Calculated properties

## (110)-oriented LaTa2Fe3 surface [P4/mmm, No. 123], film thickness 6.4 Å
HISS results
remark: doubtful: it includes the strain energy of another functional's geometry
surface energy: 0.23 J/m²

## Zr3Pd2In [P4/mmm, No. 123], substitutional cadmium on the indium site (Cd(In)), 1 out of 4
HSE06 hybrid DFT results
remark: doubtful: it relaxed to a cell whose proportions differ from the given one's by over 8%
density of states within about 0.4 eV of the Fermi level: 0.710 states/eV per atom

## Ge5Si3C2 [Imm2], (010) surface, 3.6 Å film
r²SCAN+SOC results
remark: doubtful: it includes the strain energy of another functional's geometry
surface energy: 0.86 J/m²

## V3RuRh4 [Amm2, No. 38], substitutional manganese on the vanadium site (Mn(V)) (site 1 of 3), 1 out of 12
r2SCAN meta-GGA results
remark: doubtful: the cells may be in different spin or electronic states, so their differences needn't come from the stated change
substitution energy: 0.07 eV

## V3Ni2Ir [C2/m, No. 12]
DFT (PBEsol) results
volume: 12.1 Å³ per atom

## In4P3Sb [P1, No. 1], substitutional tin on the indium site (Sn(In)) (site 1 of 8), 1 out of 16
MS1 results
remark: doubtful: the moment doesn't fit the electron count, so bands are partly filled on this k-mesh
net spin moment of the cell: 0.550 μB
largest spin moment on one atom: 0.100 μB

## (11-20)-oriented LiVSe2 surface [R3m, No. 160], film thickness 10.1 Å
HSE06 hybrid DFT results
mean distance to the nearest neighbour: 2.423 Å
distance between the film's outermost nuclei: 9.733 Å
shortest distance between two atoms: 2.297 Å

## IrCo2Ni [P-6m2]
r2SCAN meta-GGA results
density of states within about 0.2 eV of the Fermi level: 0.776 states/eV per atom
mean Fermi velocity: 3.718 10⁵ m/s
spin polarisation near the Fermi level: -56.80 %
largest spin moment on one atom: 2.047 μB

## CrAuF6 [R-3, No. 148]
TM results
largest spin moment on one atom: 2.334 μB

## (110)-oriented HfS surface [I41md, No. 109], film thickness 17.9 Å
HLE16 results
ionization potential: 3.46 eV

## (110)-oriented BaNiSb surface [P213, No. 198], film thickness 9.7 Å
r2SCAN meta-GGA results
work function: 2.36 eV

## Ru2Al3 [I4/mmm, No. 139], substitutional molybdenum on the aluminum site (Mo(Al)) (next to 6 Al and 8 Ru), 1 out of 15
DFT-LDA results
density of states within about 0.4 eV of the Fermi level: 0.263 states/eV per atom

## (0001)-oriented CuAl4 surface [R-3m, No. 166], film thickness 11.1 Å
r2SCAN meta-GGA results
surface energy: 0.80 J/m²

## Mn2NiO8 [P-3, No. 147], ultrathin sheet, 2 ML
HSE06 hybrid DFT results
ionization potential: 8.88 eV

## In2PSb [P3m1, No. 156], neutral indium vacancy defect (Vac(In)) (site 5 of 6), simulation box of 36 atoms
r2SCAN meta-GGA results
mean outward shift of the defect site's first shell of neighbours: -0.489 Å
largest shift of a host atom: 0.518 Å

## Mg2ScPd2 [P-3m1, No. 164]
r2SCAN meta-GGA results
density of states within about 0.4 eV of the Fermi level: 0.526 states/eV per atom

## InGa3BP5 [R3m], (11-20) surface, 7.6 Å film
r2SCAN meta-GGA results
electron affinity: 4.17 eV

## (010)-oriented CrRu2 surface [Pnma, No. 62], film thickness 4.0 Å
PBEsol+DMFT results
largest lasting moment of a d shell in the paramagnet: 1.495 μB
largest instantaneous moment of a d shell: 2.565 μB
mass enhancement of the quasiparticles: 2.247

## SrSi2 [P-3m1, No. 164]
PET-MAD-S 1.6 (machine-learned potential) results
bulk modulus: 52 GPa
experiment: SrSi2 (SrSi2 type, P4332): bulk modulus = 50.3 GPa

## (100)-oriented α-Na2UO4 surface, film thickness 11.4 Å
r²SCAN+D3(BJ) results
electron affinity: 4.15 eV

## Sr2PdAg3Zn4 [P-4m2, No. 115], substitutional mercury on the zinc site (Hg(Zn)) (site 1 of 3), doped with 25% mercury
HSE06 hybrid DFT results
density of states within about 0.4 eV of the Fermi level: 0.407 states/eV per atom

## BaHfAs2 [P63/mmc, No. 194], neutral hafnium vacancy defect (Vac(Hf)), simulation box of 32 atoms
BEEF-vdW results
density of states within about 0.4 eV of the Fermi level: 0.355 states/eV per atom

## Ta3RhCo8 [P2/m, No. 10], substitutional scandium on the tantalum site (Sc(Ta)) (next to 12 Co), 1 out of 6
DFT (PBEsol) results
density of states within about 0.4 eV of the Fermi level: 1.179 states/eV per atom

## Zn2SiO4 [I-42d, No. 122]
DD-RSH-CAM results
computed widest gap near the Fermi level: 6.896 eV
computed gap between filled and empty levels: 6.896 eV
experiment: Zn2SiO4 (willemite, R-3): band gap = 5.4 eV